With r2SCAN + T-matrix and Boltzmann transport, we obtain for boron on the antimony site in zinc-blende gallium(III) antimonide (F-43m) (1×10²⁰ cm⁻³ of defects in the -2 charge state, neglecting phonon-carrier scattering) (remark: this method missed its lab check on dopants that give free carriers; the defect's scattering is probably a little low) a κ<sub>ph</sub> at 300 K for a 20 nm phonon-boundary scattering length of 3.44 W/mK, a κ<sub>ph</sub> at 300 K for a 100 nm phonon-boundary scattering length of 7.02 W/mK and a κ<sub>ph</sub> at 300 K for a 1000 nm phonon-boundary scattering length of 14.2 W/mK.

With r2SCAN + T-matrix and Boltzmann transport, we obtain for nitrogen on the oxygen site in β-gallia (3-fold O site (bonded to 2 tetrahedral Ga), q = +1, off-site N, without phonon–carrier scattering, defect density 1e20 cm⁻³, orientational average) (remark: this method missed its lab check on dopants that give free carriers; the defect's scattering is probably a little low) a κ<sub>lat</sub> at 300 K with the defect modeled as a pure force-constant perturbation of 16.7 W/mK.

Calculations on the nitrogen interstitial in zinc-blende gallium(III) arsenide (F-43m) (-1 charge state, excluding phonon scattering by free carriers) with r2SCAN + T-matrix and Boltzmann transport (remark: this method missed its lab check on dopants that give free carriers; the defect's scattering is probably a little low; rough, as an atom is too loosely held to be harmonic) yield a κ<sub>ph</sub> (T = 300 K, n<sub>def</sub> = 1 × 10¹⁷ cm⁻³) of 42.4 W/mK, a lattice thermal conductivity at 300 K for a defect concentration of 1 × 10¹⁸ cm⁻³ of 40.8 W/mK, a 300 K lattice thermal conductivity at a defect density of 1E19 cm-3 of 33.3 W/mK, a lattice thermal conductivity κ<sub>L</sub> (300 K, 1e20 defects/cm³) of 18.1 W/mK and a k<sub>L</sub> (300 K, defect conc. 1e21 cm⁻³) of 5.97 W/mK.

With r2SCAN + T-matrix and Boltzmann transport, we obtain for platinum on the carbon site in 4H-carborundum (4H structure, quasi-cubic C site, q = 0, isotropic average) (remark: this method missed its lab check) a κ<sub>ph</sub> (T = 300 K, n<sub>def</sub> = 1 × 10¹⁷ cm⁻³) of 423 W/mK, a lattice thermal conductivity at 300 K for a defect concentration of 1 × 10¹⁸ cm⁻³ of 390 W/mK, a 300 K lattice thermal conductivity at a defect density of 1E19 cm-3 of 280 W/mK and a lattice thermal conductivity κ<sub>L</sub> (300 K, 1e20 defects/cm³) of 113 W/mK.

With PBEsol (partly with r2SCAN force constants) + T-matrix and Boltzmann transport, we obtain for the nickel interstitial in zinc-blende Ge<sub>0.5</sub>Si<sub>0.5</sub> (ordered model, charge q = 0, n<sub>def</sub> = 1×10²⁰ cm⁻³) (remark: the same calculation in r2SCAN missed its lab check; the real, disordered material conducts heat much less well; rough, as an atom is too loosely held to be harmonic) a lattice thermal conductivity at 300 K with defect scattering from force-constant changes only (defect mass neglected) of 69.0 W/mK.

Calculations on nitrogen on the arsenic site in zinc-blende indium(III) arsenide (electrically neutral) with HSE06 (partly with r2SCAN force constants) + T-matrix and Boltzmann transport (remark: the same calculation in r2SCAN missed its lab check) yield a κ<sub>ph</sub> (T = 300 K, n<sub>def</sub> = 1 × 10¹⁷ cm⁻³) of 27.2 W/mK, a lattice thermal conductivity at 300 K for a defect concentration of 1 × 10¹⁸ cm⁻³ of 27.2 W/mK, a 300 K lattice thermal conductivity at a defect density of 1E19 cm-3 of 26.2 W/mK, a lattice thermal conductivity κ<sub>L</sub> (300 K, 1e20 defects/cm³) of 21.0 W/mK and a k<sub>L</sub> (300 K, defect conc. 1e21 cm⁻³) of 11.0 W/mK.

With r2SCAN + T-matrix and Boltzmann transport, we obtain for molybdenum on the aluminum site in wurtzite aluminium nitride (P6<sub>3</sub>mc) (defects of charge +3 at 1×10²⁰ cm⁻³, no scattering by free electrons or holes, mean over crystal directions) (remark: this method missed its lab check on dopants that give free carriers) a lattice thermal conductivity at 300 K with defect scattering from the mass difference only of 158 W/mK.

With PBEsol (partly with r2SCAN force constants) + T-matrix and Boltzmann transport, we obtain for the hydrogen interstitial in wurtzite beryllia (P6<sub>3</sub>mc) (defects of charge -1 at 1×10²⁰ cm⁻³, no scattering by free electrons or holes, mean over crystal directions) (remark: the same calculation in r2SCAN missed its lab check on dopants that give free carriers; the defect's scattering is probably a little low) a lattice thermal conductivity at 300 K with defect scattering from force-constant changes only (defect mass neglected) of 210 W/mK.

With PBEsol (partly with r2SCAN force constants) + T-matrix and Boltzmann transport, we obtain for molybdenum at a substitutional site in carbon (C) (Fd-3m) (1×10^20 uncharged defects per cm³, each with 2 unpaired electrons) (remark: the same calculation in r2SCAN missed its lab check; leaves out scattering by the defect's spin or reorientation; from a small supercell, whose images affect the defect strongly) a κ<sub>ph</sub> at 300 K for a 20 nm phonon-boundary scattering length of 62.2 W/mK, a κ<sub>ph</sub> at 300 K for a 100 nm phonon-boundary scattering length of 162 W/mK and a κ<sub>ph</sub> at 300 K for a 1000 nm phonon-boundary scattering length of 294 W/mK.

With HSE06 (partly with r2SCAN force constants) + T-matrix and Boltzmann transport, we obtain for barium on the aluminum site in α-aluminium oxide (charge state -1, off-center Ba, phonon-carrier scattering neglected, directionally averaged) (remark: the same calculation in r2SCAN missed its lab check on dopants that give free carriers; the defect's scattering is probably a little low) a κ<sub>ph</sub> (T = 300 K, n<sub>def</sub> = 1 × 10¹⁷ cm⁻³) of 37.3 W/mK, a lattice thermal conductivity at 300 K for a defect concentration of 1 × 10¹⁸ cm⁻³ of 37.0 W/mK, a 300 K lattice thermal conductivity at a defect density of 1E19 cm-3 of 34.7 W/mK, a lattice thermal conductivity κ<sub>L</sub> (300 K, 1e20 defects/cm³) of 24.7 W/mK and a k<sub>L</sub> (300 K, defect conc. 1e21 cm⁻³) of 10.9 W/mK.

With PBEsol (partly with r2SCAN force constants) + T-matrix and Boltzmann transport, we obtain for indium on the germanium site in rutile germanium oxide (P4<sub>2</sub>/mnm) (defects of charge -1 at 1×10²⁰ cm⁻³, no scattering by free electrons or holes, mean over crystal directions) (remark: the same calculation in r2SCAN missed its lab check on dopants that give free carriers; the defect's scattering is probably a little low) a κ<sub>lat</sub> at 300 K with the defect modeled as a pure force-constant perturbation of 38.2 W/mK.

With r2SCAN + T-matrix and Boltzmann transport, we obtain for oxygen vacancies in IGZO (ZnInGaO<sub>4</sub>) (R3m) (1 × 10²⁰ cm⁻³ defects of charge +2 on oxygen sites surrounded by 3 Ga and 1 Zn, ordered structural model, phonon scattering by carriers ignored) (remark: this method missed its lab check on dopants that give free carriers; the defect's scattering is probably a little low; the change in the bonds probably reaches beyond the atoms calculated; the real, disordered material conducts heat much less well; a lower structure may have been missed; this charge state may not be the stable one) a 300 K lattice thermal conductivity k<sub>⊥c</sub> of 20.9 W/mK and a lattice contribution to the thermal conductivity in the c direction at 300 K of 17.3 W/mK.

With r2SCAN + T-matrix and Boltzmann transport, we obtain for carbon on the indium site in bixbyite indium sesquioxide (In site symmetry C2, defect charge +1, C off-site (interstitial + vacancy type), excl. free-carrier scattering, N<sub>def</sub> = 1e20 cm^-3) (remark: this method missed its lab check on dopants that give free carriers; rough, as an atom is too loosely held to be harmonic) a lattice thermal conductivity at 300 K with defect scattering from the mass difference only of 12.8 W/mK.

With HSE06 (partly with r2SCAN force constants) + T-matrix and Boltzmann transport, we obtain for interstitial O in β-Si3N4 (P63/m) (charge -2, no free-carrier scattering, 1e20 defects/cm³, averaged over directions) (remark: the same calculation in r2SCAN missed its lab check on dopants that give free carriers; the defect's scattering is probably a little low; this method makes the pure crystal's conductivity far too high) a κ<sub>ph</sub> at 300 K for a 20 nm phonon-boundary scattering length of 18.1 W/mK, a κ<sub>ph</sub> at 300 K for a 100 nm phonon-boundary scattering length of 36.6 W/mK and a κ<sub>ph</sub> at 300 K for a 1000 nm phonon-boundary scattering length of 70.8 W/mK.

With HSE06 (partly with r2SCAN force constants) + T-matrix and Boltzmann transport, we obtain for hafnium on the boron site in zinc-blende boron monophosphide (off-centre Hf configuration, q = +1, n<sub>def</sub> = 1 × 10^20 cm^-3, phonon–electron scattering omitted) (remark: the same calculation in r2SCAN missed its lab check on dopants that give free carriers; from a small supercell, whose images affect the defect strongly) a lattice thermal conductivity at 300 K with defect scattering from the mass difference only of 133 W/mK and a κ<sub>lat</sub> at 300 K with the defect modeled as a pure force-constant perturbation of 194 W/mK.

Calculations on boron on the phosphorus site in zinc-blende indium(III) phosphide (1×10²⁰ cm⁻³ of defects in the -2 charge state, neglecting phonon-carrier scattering) with r2SCAN + T-matrix and Boltzmann transport (remark: this method missed its lab check on dopants that give free carriers; the defect's scattering is probably a little low) yield a κ<sub>ph</sub> at 300 K for a 20 nm phonon-boundary scattering length of 4.05 W/mK, a κ<sub>ph</sub> at 300 K for a 100 nm phonon-boundary scattering length of 9.76 W/mK and a κ<sub>ph</sub> at 300 K for a 1000 nm phonon-boundary scattering length of 22.5 W/mK.

With HSE06 (partly with r2SCAN force constants) + T-matrix and Boltzmann transport, we obtain for hafnium on the gallium site in zinc-blende gallium(III) phosphide (1×10²⁰ cm⁻³ of defects in the +1 charge state, neglecting phonon-carrier scattering) (remark: the same calculation in r2SCAN missed its lab check on dopants that give free carriers; from a small supercell, whose images affect the defect strongly) a lattice thermal conductivity at 300 K with defect scattering from the mass difference only of 39.8 W/mK.

Calculations on silicon on the hafnium site in monoclinic hafnium dioxide (neutral, Si relaxed off the site, 1e20 defects/cm³, axes a < b < c) with PBEsol (partly with r2SCAN force constants) + T-matrix and Boltzmann transport (remark: the same calculation in r2SCAN missed its lab check; the host's anharmonic force constants fit less well than usual; rough, as an atom is too loosely held to be harmonic) yield a lattice thermal conductivity along the a axis at 300 K of 7.16 W/mK, a lattice thermal conductivity along the b axis at 300 K of 8.70 W/mK and a κ<sub>lat</sub> normal to the ab plane at 300 K of 6.43 W/mK.

With HSE06 (partly with r2SCAN force constants) + T-matrix and Boltzmann transport, we obtain for oxygen on the phosphorus site in zinc-blende aluminium phosphide (off-centre O configuration, q = -1, n<sub>def</sub> = 1 × 10^20 cm^-3, phonon–electron scattering omitted) (remark: the same calculation in r2SCAN missed its lab check on dopants that give free carriers; the defect's scattering is probably a little low) a κ<sub>ph</sub> at 300 K for a 20 nm phonon-boundary scattering length of 9.78 W/mK, a κ<sub>ph</sub> at 300 K for a 100 nm phonon-boundary scattering length of 18.5 W/mK and a κ<sub>ph</sub> at 300 K for a 1000 nm phonon-boundary scattering length of 31.6 W/mK.

Calculations on interstitial Al in wurtzite GaN (P63mc) (charge +3, no free-carrier scattering, 1e20 defects/cm³) with r2SCAN + T-matrix and Boltzmann transport (remark: this method missed its lab check on dopants that give free carriers; the defect's scattering is probably a little low) yield a 300 K lattice thermal conductivity k<sub>⊥c</sub> of 77.3 W/mK and a lattice contribution to the thermal conductivity in the c direction at 300 K of 75.4 W/mK.

With r2SCAN + T-matrix and Boltzmann transport, we obtain for the iron interstitial in diamond cubic elemental silicon (charge-neutral, N↑ − N↓ = 2) (remark: this method missed its lab check; leaves out scattering by the defect's spin or reorientation) a κ<sub>ph</sub> (T = 300 K, n<sub>def</sub> = 1 × 10¹⁷ cm⁻³) of 165 W/mK, a lattice thermal conductivity at 300 K for a defect concentration of 1 × 10¹⁸ cm⁻³ of 162 W/mK, a 300 K lattice thermal conductivity at a defect density of 1E19 cm-3 of 145 W/mK, a lattice thermal conductivity κ<sub>L</sub> (300 K, 1e20 defects/cm³) of 91.5 W/mK and a k<sub>L</sub> (300 K, defect conc. 1e21 cm⁻³) of 38.1 W/mK.

With r2SCAN + T-matrix and Boltzmann transport, we obtain for P on Mg's site in MgO (Fm-3m) (charge +1, no free-carrier scattering, 1e20 defects/cm³) (remark: this method missed its lab check on dopants that give free carriers) a lattice thermal conductivity at 300 K with defect scattering from the mass difference only of 52.9 W/mK.

Calculations on oxygen at a substitutional site in germanium-I (spin-1/2 defects of charge -1 at 1×10²⁰ cm⁻³, off-site O in a vacancy-interstitial-type geometry, free-carrier scattering omitted) with HSE06 (partly with r2SCAN force constants) + T-matrix and Boltzmann transport (remark: the same calculation in r2SCAN missed its lab check on dopants that give free carriers; leaves out scattering by the defect's spin or reorientation; from a small supercell, whose images affect the defect strongly; rough, as an atom is too loosely held to be harmonic) yield a lattice thermal conductivity at 300 K with defect scattering from the mass difference only of 57.7 W/mK and a κ<sub>lat</sub> at 300 K with the defect modeled as a pure force-constant perturbation of 24.3 W/mK.

Calculations on cobalt on the boron site in cubic boron monoarsenide (defect density 1e20 cm-3, -1 charge state, 3 unpaired spins, electron-phonon scattering not included) with r2SCAN + T-matrix and Boltzmann transport (remark: this method missed its lab check on dopants that give free carriers; leaves out scattering by the defect's spin or reorientation) yield a κ<sub>ph</sub> at 300 K for a 20 nm phonon-boundary scattering length of 18.4 W/mK, a κ<sub>ph</sub> at 300 K for a 100 nm phonon-boundary scattering length of 49.0 W/mK and a κ<sub>ph</sub> at 300 K for a 1000 nm phonon-boundary scattering length of 97.5 W/mK.

Calculations on a vacancy on Al's site in AlSb (F-43m) (charge -3, no free-carrier scattering, 1e20 defects/cm³) with r2SCAN + T-matrix and Boltzmann transport (remark: this method missed its lab check on dopants that give free carriers; the defect's scattering is probably a little low; the change in the bonds probably reaches beyond the atoms calculated; a lower structure may have been missed; this charge state may not be the stable one) yield a κ<sub>ph</sub> at 300 K for a 20 nm phonon-boundary scattering length of 3.79 W/mK, a κ<sub>ph</sub> at 300 K for a 100 nm phonon-boundary scattering length of 6.80 W/mK and a κ<sub>ph</sub> at 300 K for a 1000 nm phonon-boundary scattering length of 11.3 W/mK.

Calculations on Fe on B's site in BN (F-43m) (neutral, 5 unpaired electrons) with PBEsol (partly with r2SCAN force constants) + T-matrix and Boltzmann transport (remark: the same calculation in r2SCAN missed its lab check; leaves out scattering by the defect's spin or reorientation) yield a κ<sub>ph</sub> (T = 300 K, n<sub>def</sub> = 1 × 10¹⁷ cm⁻³) of 864 W/mK, a lattice thermal conductivity at 300 K for a defect concentration of 1 × 10¹⁸ cm⁻³ of 832 W/mK, a 300 K lattice thermal conductivity at a defect density of 1E19 cm-3 of 685 W/mK, a lattice thermal conductivity κ<sub>L</sub> (300 K, 1e20 defects/cm³) of 357 W/mK and a k<sub>L</sub> (300 K, defect conc. 1e21 cm⁻³) of 113 W/mK.

With r2SCAN + T-matrix and Boltzmann transport, we obtain for vanadium on the zinc site in B4 zinc(II) oxide (defects of charge +3, no scattering by free electrons or holes, mean over crystal directions) (remark: this method missed its lab check on dopants that give free carriers; the defect's scattering is probably a little low) a κ<sub>ph</sub> (T = 300 K, n<sub>def</sub> = 1 × 10¹⁷ cm⁻³) of 48.0 W/mK, a lattice thermal conductivity at 300 K for a defect concentration of 1 × 10¹⁸ cm⁻³ of 47.4 W/mK, a 300 K lattice thermal conductivity at a defect density of 1E19 cm-3 of 42.4 W/mK, a lattice thermal conductivity κ<sub>L</sub> (300 K, 1e20 defects/cm³) of 26.1 W/mK and a k<sub>L</sub> (300 K, defect conc. 1e21 cm⁻³) of 10.3 W/mK.